According to PBEsol, the (001) face of B20 MnSi in P213 (8.9-Å-thick slab) has an average nearest-neighbor distance ⟨d_NN⟩ of 2.311 Å, a slab thickness between the outermost nuclei of 7.537 Å and a shortest interatomic distance d_min of 2.273 Å. At the PBE+D3(BJ) level, a sheet of CoNiO4 in P2/m (1-layer-thick film) shows an average nearest-neighbor distance ⟨d_NN⟩ of 1.873 Å, a thickness d from the bottommost to the topmost atom of 1.885 Å, a cell parameter a of 2.812 Å and a b of 4.875 Å. At the LDA level, the (100) face of Mo2Nb2W3 in C2/m (14.8-Å-thick slab) shows an average nearest-neighbor distance ⟨d_NN⟩ of 2.673 Å, a slab thickness between the outermost nuclei of 13.81 Å and a shortest interatomic distance d_min of 2.622 Å. At the PBE level, the (110) face of gallite (CuGaS2) (5.7-Å-thick slab) shows an average nearest-neighbor distance ⟨d_NN⟩ of 2.266 Å, a slab thickness between the outermost nuclei of 4.359 Å and a shortest interatomic distance d_min of 2.227 Å. At the PBE+D3(BJ) level, a sheet of SnSeS in P1 (1 layer) shows an average nearest-neighbor distance ⟨d_NN⟩ of 2.628 Å, a thickness d from the bottommost to the topmost atom of 3.249 Å, a cell parameter a of 6.482 Å and a b of 11.23 Å. At the PBEsol level, the (11-20) surface of Ag2LiCl2Br in P3m1 (3.8 Å film) shows an average nearest-neighbor distance ⟨d_NN⟩ of 2.393 Å, a slab thickness between the outermost nuclei of 3.400 Å and a shortest interatomic distance d_min of 2.244 Å. According to PBEsol, the (110) face of L10 AuCu (8.0-Å-thick slab) has an average nearest-neighbor distance ⟨d_NN⟩ of 2.637 Å, a slab thickness between the outermost nuclei of 6.046 Å and a shortest interatomic distance d_min of 2.622 Å. According to PBE, the (111) face of Ag (7.2-Å-thick slab) has an average nearest-neighbor distance ⟨d_NN⟩ of 2.917 Å, a slab thickness between the outermost nuclei of 4.750 Å and a shortest interatomic distance d_min of 2.917 Å. According to PBEsol, the (100) face of CaCdF4 in C2/m (6.2-Å-thick slab) has an average nearest-neighbor distance ⟨d_NN⟩ of 2.316 Å, a slab thickness between the outermost nuclei of 4.697 Å and a shortest interatomic distance d_min of 2.306 Å. At the PBE level, the (001) face of GaO3Sc in C2/m (11.7-Å-thick slab) shows an average nearest-neighbor distance ⟨d_NN⟩ of 1.893 Å, a slab thickness between the outermost nuclei of 10.60 Å and a shortest interatomic distance d_min of 1.821 Å. At the PBEsol level, the (11-20) face of AlAsGa4P4 in R3m (5.8-Å-thick slab) shows an average nearest-neighbor distance ⟨d_NN⟩ of 2.348 Å, a slab thickness between the outermost nuclei of 4.530 Å and a shortest interatomic distance d_min of 2.318 Å. According to PBEsol, the (11-20) surface of NiPt in R-3m (9.4 Å film) has an average nearest-neighbor distance ⟨d_NN⟩ of 2.527 Å, a slab thickness between the outermost nuclei of 7.898 Å and a shortest interatomic distance d_min of 2.454 Å.